Computed values

| Crystal | Space group | Case | Functional | Remark | Result |
|---|---|---|---|---|---|
| C3H5As3O8 | Cmc21 | - | HSE06+D3(BJ) | - | electron effective mass 0.91 m₀ |
| Pd3PtNi6 | Pm | ordered Pm structure with 18% unlike-atom pairs | r²SCAN+rVV10 | - | magnetic moment per atom 0.63 μ_B/atom |
| Pb4HgSe5 | I4/mmm | - | DFT (PBEsol) | - | formation energy per atom -0.43 eV/atom |
| TiAu4Zn3 | I41/amd | - | r2SCAN meta-GGA | doubtful: it includes the strain energy of another functional's geometry | formation energy per atom -0.26 eV/atom |
| C17H10FN3O2 | P-1 | pressure: 4.5 GPa | HSE06+D3(BJ) | doubtful: the cell isn't fully relaxed | theoretical Eg 3.02 eV |
| Ti3Cu4SiGe | P-6 | - | DFT (PBEsol) | - | formation energy per atom -0.43 eV/atom |
| MoFe3B4 | P-1 | - | DFT (PBEsol) | - | magnetic moment per atom 0.52 μ_B/atom |
| TaSn2S6 | R-3 | - | HSE06+D3(BJ) | - | formation energy per atom -0.76 eV/atom |
| Pb2Bi2S5 | P3m1 | ordered P3m1 structure with 21% unlike-atom pairs | rev-vdW-DF2 | - | E − E(P-3m1 order, 29% unlike pairs) 64.44 meV per atom |
| Hg2Be3Se3Te2 | Cm | uniaxially strained by -2% along [010] | GW (G0W0@r²SCAN) | - | theoretical min. direct gap 1.370 eV |
| Ti5NbIr6 | Immm | - | HSE06 hybrid DFT | - | V/N 14.8 Å^3/atom |
| Ga2B2As3Sb | P3m1 | (10-10) in-plane biaxial strain of -2% | TM | - | DOS within ~0.2 eV of EF 0.143 states/eV per atom |